Simulation summary

[transition-state theory on optB88-vdW//r²SCAN+rVV10 (no better than guessing on published processes)] Co(0001) (clean) vs. a-HfO2 (6.7 OH nm⁻²), initial uptake of MoO2Cl2 after the inhibitor (dimethylamino)trimethylsilane (100 Pa; a layer with a one-molecule gap in each cell wherever it stays), precursor partial pressure 10 Pa (remark: r2SCAN+rVV10 missed its lab check on sticking probabilities; first steps on ideal surfaces, not a film's selectivity; one patch of a glass that a learned potential made; this approach missed its lab check on selectivity; uptake on Co(0001) is rough): log10 of the uptake selectivity for Co(0001) over HfO2 (ratio of rates) at 250 °C = 0.0
[scalar-relativistic ωB97M-V] arsenic–molybdenum neutral-atom pair in isolation, lowest electronic state found, relative to the separated-atom limit (remark: not checked against measurements): pair potential V(r) at r = 1.3 Å = 43.46 eV, pair potential V(r) at r = 1.4 Å = 27.07 eV, pair potential V(r) at r = 1.5 Å = 16.14 eV, pair potential V(r) at r = 1.6 Å = 8.974 eV, pair potential V(r) at r = 1.8 Å = 1.350 eV, pair potential V(r) at r = 2 Å = -1.454 eV
[HSE06-D3(BJ)//r²SCAN+rVV10] clean Si(001)-(2×1) surface, reaction Si2H6(g) → SiH3* + SiH3* (dissociative adsorption; the two halves go to the two atoms of one dimer) at whichever two nearby dimer atoms give the lowest path (bare Si and bare Si), in-plane supercell area 2.36 nm² (remark: not checked against measurements): ΔE_ads before reaction (negative if bound) = -0.83 eV, reaction energy relative to the separated reactants = -2.72 eV
[r2SCAN] Cl substituting for Al at the coincidence interface of Al3Sc(111) with Si-terminated 3C-SiC(111), 1 solute per 1.16 nm², 4:13 surface unit cell match, twist angle 13.9°, SiC strain 4.1% and 4.1% (remark: this method missed its lab check; an idealized interface, with no sites tried inside the SiC; the conductor would break within itself first): solute-induced change in the work of separation per solute atom in the Rice-Wang model, solute on the Al3Sc side after fracture (negative = embrittling) = -1.63 eV, change in Griffith work of interfacial separation due to the solute, per unit area, solute on the Al3Sc free surface after cleavage = -0.23 J m-2
[scalar-relativistic ωB97M-V] aluminum–osmium neutral-atom pair in isolation, lowest electronic state found, relative to the separated-atom limit (remark: not checked against measurements; lacks spin-orbit coupling, which matters here): pair potential V(r) at r = 1.5 Å = 11.04 eV, pair potential V(r) at r = 1.6 Å = 6.148 eV, pair potential V(r) at r = 1.8 Å = 0.545 eV, pair potential V(r) at r = 2 Å = -1.599 eV, pair potential V(r) at r = 2.2 Å = -2.270 eV
[r²SCAN+rVV10] bare tungsten(110), reaction H2 → H* + H*, in-plane cell area 1.13 nm²: transition-state distance of the cleaved H-H bond = 1.04 angstrom, lower bound on ν_imag of the transition state = 624 cm^-1, ΔZPE‡ relative to the separated reactants = 0.02 eV
[PBEsol on rescaled r²SCAN geometries (VASP)] GaSb (F-43m), germanium on a gallium site at an antiphase domain boundary lying on (110), +1 charge state, referenced to the corresponding site in the bulk (remark: not checked against measurements): E_site at d = 1.0 Å from the fault center (neighbors: 1 Ga, 3 Sb) = -0.232 eV, relative energy of the site adjacent to 4 antimony atoms at a distance of 3.3 Å from the middle of the fault = 0.012 eV
[r²SCAN on r²SCAN+rVV10 geometries] bare NiSi(010), in the setting Pnma, whose b is the shortest axis, C atom (bonded to O and W; one of 3 alike) of intact adsorbed W(CO)6, coverage 0.89 per nm² (remark: the thin slab distorts; the surface is metastable, as it has a lower form; a bond of the surface opens): Q_Bader of C (ground state) = 0.89 e, Bader atomic charge q(C) in the core-hole final state, hole charge counted = 0.24 e, number of electrons gained by the adsorbate on core-hole formation from Bader analysis, which overestimates the charge transfer = 0.86, CLS_max − CLS_min for C 1s over like atoms (initial state) = 0.39 eV
[harmonic transition-state theory on optB88-vdW//rev-vdW-DF2] reaction Zn(iPr-amd)* → Zn* + iPr-amd* on Co(0001), iPr-amd: N,N'-diisopropylacetamidinate (remark: the same calculation in rev-vdW-DF2 missed its lab check on barriers): decadic logarithm of the forward rate coefficient in s⁻¹ at 200 °C = 7.6, decadic logarithm of the forward rate coefficient in s⁻¹ at 300 °C = 8.4, decadic logarithm of the forward rate coefficient in s⁻¹ at 400 °C = 8.9, log10 of the reverse rate constant in s⁻¹ at 300 °C, per site at unit coverages = 6.1
[rev-vdW-DF2] α-cristobalite SiO2(101) with a single-silanol density of 4.9 nm⁻², band of the wag of CH2 bonded to C and Si (one mode per cell) at the reacting site after the step O-H* + Si(nPr)Cl3 → O-Si(nPr)Cl2* + HCl, 1.6 nm² per periodic cell (remark: not checked against measurements; the product may have lower forms): surface-normal component of the infrared intensity per cell = 3.0 km/mol
[PBEsol] CoAl (Pm-3m), randomly distributed substitutional Co on Al sites, starting from ferromagnetic order, with defects on 24% of aluminum positions, or 11.8 out of 100 sites in the crystal: RMS atomic displacement from lattice sites = 0.04 angstrom, largest principal strain against the perfect crystal at equal volume (in any cell, uncertain by up to 2 points) = 0.3 %
[transition-state theory on rev-vdW-DF2//r²SCAN+rVV10] clean Si(001)-2×1, with its top layer of Ge, reaction Te (adatom) + Ge (top layer) → Te (top layer) + Ge (adatom) (an adatom's exchange into the top layer), 2.36 nm² cell (remark: not checked against measurements; its electronic state is in doubt): log10[k(400 °C)/s⁻¹] = 7.3, log10[k(600 °C)/s⁻¹] = 8.6, log10[k(800 °C)/s⁻¹] = 9.4, log10[k(1000 °C)/s⁻¹] = 9.9